Calculated properties

PBE gives Zn3As2 [Ia-3] (+2% biaxial strain in the (001) plane) an energy relative to the unstrained cell of 3.504 meV/atom and a mean in-plane stress, positive in tension of 1.373 GPa.
CHGNet 0.3.0 (machine-learned potential) gives Nb3ZrCN3 [Pm, no. 6] ((001) biaxial strain, ε = +1.2%) an energy relative to the unstrained cell of 3.375 meV/atom and a mean in-plane stress, positive in tension of 3.950 GPa.
non-SCC DFTB (tight binding) gives SiO2 [P6222] (+2% uniaxial strain along [0001], other dimensions held) an energy relative to the unstrained cell of 3.423 meV/atom and a uniaxial stress, positive in tension of 4.179 GPa.
PET-OMat-S (machine-learned potential) gives Pb2TiNbO6 [P4/mmm, no. 123] (+3% shear deformation between [100] and [001]) an energy relative to the unstrained cell of 2.431 meV/atom and a shear stress of 1.952 GPa.
MACE-MPA-0+D3(BJ) (machine-learned potential) gives H2CdO2 [P-3m1] (-0.5% biaxial strain in the (0001) plane) an energy relative to the unstrained cell of 0.226 meV/atom and a mean in-plane stress, positive in tension of -0.709 GPa.
PBE+D3(BJ) gives arsenic(III) selenide [C2/m, no. 12] ((100) biaxial strain, ε = +3%) an energy relative to the unstrained cell of 12.01 meV/atom and a mean in-plane stress, positive in tension of 2.701 GPa.
PBE+D3(BJ) gives Sn3GeSe8 [P2/m, no. 10] (uniaxial strain ε = -1% along [100]) an energy relative to the unstrained cell of 0.734 meV/atom and a uniaxial stress, positive in tension of -0.936 GPa.
PBE predicts that Zn2SeTe [P-4m2, no. 115] (uniaxial strain ε = -1% along [110]) has an energy relative to the unstrained cell of 0.406 meV/atom and a uniaxial stress, positive in tension of -0.427 GPa.
PET-OMat-S (machine-learned potential) predicts that NiCu3 [Cmmm, no. 65] ((100) biaxial strain, ε = -2.4%) has an energy relative to the unstrained cell of 11.31 meV/atom and a mean in-plane stress, positive in tension of -6.690 GPa.
PBEsol gives InGaAlAs3 [P3m1, no. 156] (+5.4% shear deformation between [0001] and [11-20]) an energy relative to the unstrained cell of 6.891 meV/atom and a shear stress of 1.662 GPa.
PET-OMAD-S (machine-learned potential) gives ZrTaCN [P3m1, no. 156] ((0001) biaxial strain, ε = -1%) an energy relative to the unstrained cell of 4.306 meV/atom and a mean in-plane stress, positive in tension of -6.139 GPa.
MACE-MPA-0 (machine-learned potential) predicts that magnesium tin nitride [P3m1, no. 156] ((11-20) in-plane biaxial strain of +1.6%, no out-of-plane cell relaxation) has an energy relative to the unstrained cell of 5.823 meV/atom and a mean in-plane stress, positive in tension of 3.905 GPa.
LDA gives Sn3Si7 [R3m, no. 160] ((0001) biaxial strain, ε = -0.8%) an energy relative to the unstrained cell of 1.633 meV/atom and a mean in-plane stress, positive in tension of -1.434 GPa.
PET-OMat-S (machine-learned potential) gives GaAlSb2 [P3m1, no. 156] ((11-20) biaxial strain, ε = -1.5%) an energy relative to the unstrained cell of 4.140 meV/atom and a mean in-plane stress, positive in tension of -1.483 GPa.
PBEsol gives AlBN2 [P-4m2, no. 115] (+1.2% shear deformation between [100] and [001]) an energy relative to the unstrained cell of 0.775 meV/atom and a shear stress of 2.554 GPa.
SevenNet-l3i5+D3(BJ) (machine-learned potential) gives CaCl2 [Fm-3m] (+2% biaxial strain in the (001) plane) an energy relative to the unstrained cell of 6.320 meV/atom and a mean in-plane stress, positive in tension of 1.982 GPa.